Calculated properties

Zn3SeTe2 in I-4m2, point defect Se_Zn⁰ (next to 4 Te), periodic cell with 30 atoms by PBEsol -> avg. 1NN radial relaxation around the defect (+ outward, − inward) 0.173 Å, maximum displacement of a host atom from its unrelaxed position 0.298 Å
intermetallic Sn4CuAu3 in P-3m1 by PET-MAD-S 1.6 (machine-learned potential) -> bulk modulus K 80 GPa
intermetallic TiNbRu2 in P4/mmm, (110) face, t_film = 8.6 Å by PBEsol -> vacuum work function 4.54 eV
SnSiO4 in I-4, (100) face, t_film = 5.3 Å by PET-MAD-S 1.6 (machine-learned potential) -> γ_surf 0.62 J/m2
intermetallic TaW in Cmmm by PBE -> average volume per atom 17.0 Å^3/atom
hcp nickel, (10-10) face, t_film = 6.4 Å by PBEsol -> mean NN distance 2.387 Å, slab thickness d between the centres of the outermost atoms 4.691 Å, minimum atomic pair distance r_min 2.375 Å
In2SeS in R3m, nanosheet, 3-layer stack by r2SCAN+D3(BJ) -> cleavage energy E_cl 0.27 J/m2
tungsten molybdenum silicide W2MoSi6 in C2/m, (100) face, t_film = 7.8 Å by WC (remark: doubtful: it includes the strain energy of another functional's geometry) -> γ_surf 2.66 J/m2
CsKH2F4 in I422 by PET-MAD-S 1.6 (machine-learned potential) -> average volume per atom 16.2 Å^3/atom
In2BAs3 in Imm2, (100) face, t_film = 3.9 Å by r2SCAN -> IP 5.23 eV
aluminium, (311) face, t_film = 3.6 Å by PBEsol -> vacuum work function 4.48 eV; vs measured: Al (Fm-3m): work function = 4.28 eV (clean metal electrode)
gallium aluminum nitride Ga3AlN4 in Cm, (010) face, t_film = 6.3 Å by HSE06@PBE -> theoretical E_gap 3.31 eV; vs measured: Al0.25Ga0.75N (alloy, amorphous): optical gap = 4.1 eV (film, from transmission cutoff near 300 nm, UV-visible transmission)
Al6PN2As3 in P31m, neutral Al-on-As antisite, 36-atom cell, from the pure elements by PBE -> defect formation energy 2.55 eV
rock-salt lead monotelluride by PBE -> aggregate compressional wave velocity V_P 2.998 km s⁻¹, polycrystalline transverse sound velocity 1.752 km s⁻¹, Debye temperature from elastic constants 176.1 K; vs measured: longitudinal speed of sound = 2900 m/s (NaCl type), transverse speed of sound = 1600 m/s (NaCl type), Debye temperature = 136 K (from elastic constants, ultrasonic wave velocity)
intermetallic Fe2CoNi in P4/mmm, (110) face, t_film = 5.4 Å by PBE -> net magnetic moment μ 1.97 μ_B/atom
Sc2CSe in R3m by r2SCAN -> average volume per atom 21.2 Å^3/atom
hafnium zirconium titanium oxide Hf2ZrTiO8 in Cmm2 by PBE -> E_f -3.30 eV/atom
titanium tin selenide TiSnSe4 in P3m1, point defect Ga_Sn, substitution level 1/4 by r2SCAN+rVV10 (remark: doubtful: it includes the strain energy of another functional's geometry) -> energy of substitution 0.33 eV
lanthanum rhodium indium antimonide LaRh2InSb in I4mm, (100) face, t_film = 4.4 Å by PET-OMat-S (machine-learned potential) -> γ_surf 0.75 J/m2
hcp Ag in P63/mmc, (0001) surface, 7.1 Å film by SCC-DFTB (tight binding) -> electronic density of states near the Fermi level (within about 0.2 eV) 0.369 states/eV per atom
InAlNSb in R3m, point defect Ge_Sb, substitution level 1/7 by TPSS (remark: doubtful: it includes the strain energy of another functional's geometry) -> energy of substitution 0.09 eV
GeBi2Te4, Cd substituting for Bi (site 2 of 2) in a sheet, 1 in 8 by r2SCAN (remark: doubtful) -> net spin magnetization integrated over the cell 0.333 μB, highest spin magnetic moment among all atomic sites 0.027 μB
tantalum tin selenide TaSnSe4 in P2/m, nanosheet, 2-layer stack by PET-OMat-S (machine-learned potential) (remark: doubtful: it includes the strain energy of another functional's geometry) -> cleavage energy E_cl -0.08 J/m2
Mg3SSe2 in P-3m1, (10-10) face, t_film = 6.6 Å by HSE06@PBE -> IP 4.88 eV
beta-anhydrous magnesium chloride in P-3m1, point defect Au_Mg, substitution level 1/9 by PBE+D3(BJ) -> net spin magnetization integrated over the cell 1 μB, highest spin magnetic moment among all atomic sites 0.436 μB
HfZrS4 in I-4m2, (100) surface, 10.1 Å film by SCAN -> IP 6.35 eV
platinum nickel silicide PtNiSi2 in Pmn21, (100) face, t_film = 5.2 Å by SevenNet-0 (machine-learned potential) -> γ_surf 1.06 J/m2
brannerite-type CdV2O6 in C2/m, (010) surface, 5.3 Å film by PBEsol -> CBM depth below vacuum 4.91 eV
lithium cadmium phosphide Li4CdP2 in R-3m by PBE+D3(BJ) -> electron effective mass 0.54 m₀
alpha-quartz silicon(IV) oxide by WC -> electron effective mass 1.53 m₀; vs measured: SiO2 (amorphous): electron mass = 0.5 m_e (film, tunnelling effective mass, thermally grown thin oxide, Fowler-Nordheim tunnelling)
CdBiS2Br in C2/m, (110) face, t_film = 7.8 Å by MACE-MPA-0 (machine-learned potential) -> γ_surf 0.22 J/m2
hafnium(IV) oxide in P42/nmc, (100) face, t_film = 3.6 Å by HSE06@PBE -> CBM depth below vacuum 1.60 eV; vs measured: HfO2 (phase not stated): electron affinity = 2.5 eV